## TlNbOBr4 (C2)
r2SCAN with spin–orbit coupling results
equilibrium electron-hole pair density of the undoped crystal at 600 K: 7.6e+14 cm⁻³
equilibrium electron-hole pair density of the undoped crystal at 900 K: 8.4e+16 cm⁻³

## AlGeS (R-3m)
r2SCAN with spin–orbit coupling results
remark: The undoped crystal's own electrons and holes change the coefficient by 10 μV/K or more up to 10¹⁸ per cm³ at 600 K and up to 10¹⁹ at 900 K, and the second set's often at heavier doping and lower temperature too. Those values hang on the gap, and on giving electrons and holes the same relaxation time. r2SCAN usually makes a gap too narrow. HSE06 gives these bands a gap of 0.78 eV
equilibrium electron-hole pair density of the undoped crystal at 300 K: 1.5e+15 cm⁻³
equilibrium electron-hole pair density of the undoped crystal at 600 K: 5.5e+17 cm⁻³
equilibrium electron-hole pair density of the undoped crystal at 900 K: 5.2e+18 cm⁻³

## ZrSe3 (P21/m)
r2SCAN with spin–orbit coupling results
remark: The undoped crystal's own electrons and holes change the coefficient by 10 μV/K or more up to 10¹⁸ per cm³ at 600 K and up to 10¹⁹ at 900 K, and the second set's often at heavier doping and lower temperature too. Those values, of which some even have their sign reversed, hang on the gap, and on giving electrons and holes the same relaxation time. r2SCAN usually makes a gap too narrow. HSE06 gives these bands a gap of 0.93 eV
equilibrium electron-hole pair density of the undoped crystal at 300 K: 7.9e+14 cm⁻³
equilibrium electron-hole pair density of the undoped crystal at 600 K: 5.7e+17 cm⁻³
equilibrium electron-hole pair density of the undoped crystal at 900 K: 6.6e+18 cm⁻³

## Sn2SeS (Pmn2_1)
HSE06 with spin–orbit coupling results
equilibrium electron-hole pair density of the undoped crystal at 600 K: 2.4e+15 cm⁻³
equilibrium electron-hole pair density of the undoped crystal at 900 K: 1.2e+17 cm⁻³

## Ag2CdSiTe3Se (Cm)
r2SCAN with spin–orbit coupling results
remark: The undoped crystal's own electrons and holes change the coefficient by 10 μV/K or more up to 10¹⁸ per cm³ at 600 K and up to 10¹⁹ at 900 K, and the second set's often at heavier doping and lower temperature too. Those values hang on the gap, and on giving electrons and holes the same relaxation time. r2SCAN usually makes a gap too narrow. HSE06 gives these bands a gap of 1.01 eV
equilibrium electron-hole pair density of the undoped crystal at 300 K: 3.1e+13 cm⁻³
equilibrium electron-hole pair density of the undoped crystal at 600 K: 4.1e+16 cm⁻³
equilibrium electron-hole pair density of the undoped crystal at 900 K: 7.2e+17 cm⁻³

## Ag3SnP7 (P2_1/m)
HSE06 with spin–orbit coupling results
equilibrium electron-hole pair density of the undoped crystal at 600 K: 2.1e+15 cm⁻³
equilibrium electron-hole pair density of the undoped crystal at 900 K: 1.5e+17 cm⁻³

## marcasite-type iron diphosphide
HSE06 with spin–orbit coupling results
equilibrium electron-hole pair density of the undoped crystal at 900 K: 1.9e+16 cm⁻³

## LaInSe2 (Amm2)
r2SCAN with spin–orbit coupling results
remark: The undoped crystal's own electrons and holes change the coefficient by 10 μV/K or more up to 10¹⁸ per cm³ at 300 K, up to 10¹⁹ at 600 K and up to 10²⁰ at 900 K, and the second set's often at heavier doping and lower temperature too. Those values hang on the gap, and on giving electrons and holes the same relaxation time. r2SCAN usually makes a gap too narrow. HSE06 gives these bands a gap of 0.32 eV
equilibrium electron-hole pair density of the undoped crystal at 300 K: 4.3e+17 cm⁻³
equilibrium electron-hole pair density of the undoped crystal at 600 K: 7.4e+18 cm⁻³
equilibrium electron-hole pair density of the undoped crystal at 900 K: 2.5e+19 cm⁻³

## Cs2Te3 (Cmc2_1)
r2SCAN with spin–orbit coupling results
remark: The undoped crystal's own electrons and holes change the coefficient by 10 μV/K or more up to 10¹⁸ per cm³ at 600 K and up to 10¹⁹ at 900 K, and the second set's often at heavier doping and lower temperature too. Those values, of which some even have their sign reversed, hang on the gap, and on giving electrons and holes the same relaxation time. r2SCAN usually makes a gap too narrow. HSE06 gives these bands a gap of 1.08 eV
equilibrium electron-hole pair density of the undoped crystal at 600 K: 1.6e+17 cm⁻³
equilibrium electron-hole pair density of the undoped crystal at 900 K: 3.2e+18 cm⁻³

## LiTbGe (P-62m)
r2SCAN with spin–orbit coupling results
remark: The undoped crystal's own electrons and holes change the coefficient by 10 μV/K or more up to 10²⁰ per cm³ at 300 K, up to 10²⁰ at 600 K and up to 10²¹ at 900 K, and the second set's often at heavier doping and lower temperature too. Those values, of which some even have their sign reversed, hang on the overlap, and on giving electrons and holes the same relaxation time. r2SCAN can close a real gap. In the DFT code and without spin-orbit coupling, HSE06 gives these bands no gap
equilibrium electron-hole pair density of the undoped crystal at 300 K: 3.2e+19 cm⁻³
equilibrium electron-hole pair density of the undoped crystal at 600 K: 6.9e+19 cm⁻³
equilibrium electron-hole pair density of the undoped crystal at 900 K: 1.3e+20 cm⁻³

## BaIn2Te4 (Cccm)
HSE06 with spin–orbit coupling results
equilibrium electron-hole pair density of the undoped crystal at 900 K: 8.3e+15 cm⁻³

## thallium indium sulfide (R-3m)
r2SCAN with spin–orbit coupling results
remark: The undoped crystal's own electrons and holes change the coefficient by 10 μV/K or more up to 10¹⁸ per cm³ at 900 K, and the second set's often at heavier doping and lower temperature too. Those values hang on the gap, and on giving electrons and holes the same relaxation time. r2SCAN usually makes a gap too narrow. HSE06 gives these bands a gap of 1.21 eV
equilibrium electron-hole pair density of the undoped crystal at 600 K: 9.8e+15 cm⁻³
equilibrium electron-hole pair density of the undoped crystal at 900 K: 3.6e+17 cm⁻³

## ScSb3Te6 (R-3m)
r2SCAN with spin–orbit coupling results
remark: The undoped crystal's own electrons and holes change the coefficient by 10 μV/K or more up to 10¹⁸ per cm³ at 600 K and up to 10¹⁹ at 900 K, and the second set's often at heavier doping and lower temperature too. Those values, of which some even have their sign reversed, hang on the gap, and on giving electrons and holes the same relaxation time. r2SCAN usually makes a gap too narrow. HSE06 gives these bands a gap of 0.87 eV
equilibrium electron-hole pair density of the undoped crystal at 300 K: 1.4e+14 cm⁻³
equilibrium electron-hole pair density of the undoped crystal at 600 K: 2.8e+17 cm⁻³
equilibrium electron-hole pair density of the undoped crystal at 900 K: 5.1e+18 cm⁻³

## lead disulfide (I4/mcm)
r2SCAN with spin–orbit coupling results
remark: The undoped crystal's own electrons and holes change the coefficient by 10 μV/K or more up to 10¹⁸ per cm³ at 300 K, up to 10¹⁹ at 600 K and up to 10¹⁹ at 900 K, and the second set's often at heavier doping and lower temperature too. Those values, of which some even have their sign reversed, hang on the gap, and on giving electrons and holes the same relaxation time. r2SCAN usually makes a gap too narrow. HSE06 gives these bands a gap of 0.25 eV
equilibrium electron-hole pair density of the undoped crystal at 300 K: 1.6e+18 cm⁻³
equilibrium electron-hole pair density of the undoped crystal at 600 K: 6.6e+18 cm⁻³
equilibrium electron-hole pair density of the undoped crystal at 900 K: 1.5e+19 cm⁻³

## BaSrMgBi2 (Cmc2_1)
HSE06 with spin–orbit coupling results
equilibrium electron-hole pair density of the undoped crystal at 300 K: 8.9e+15 cm⁻³
equilibrium electron-hole pair density of the undoped crystal at 600 K: 6.5e+17 cm⁻³
equilibrium electron-hole pair density of the undoped crystal at 900 K: 3.8e+18 cm⁻³

## OsSbTe (P2_1/c)
r2SCAN with spin–orbit coupling results
remark: The undoped crystal's own electrons and holes change the coefficient by 10 μV/K or more up to 10¹⁹ per cm³ at 900 K, and the second set's often at heavier doping and lower temperature too. Those values hang on the gap, and on giving electrons and holes the same relaxation time. r2SCAN usually makes a gap too narrow. HSE06 gives these bands a gap of 1.34 eV
equilibrium electron-hole pair density of the undoped crystal at 600 K: 3.1e+16 cm⁻³
equilibrium electron-hole pair density of the undoped crystal at 900 K: 1.4e+18 cm⁻³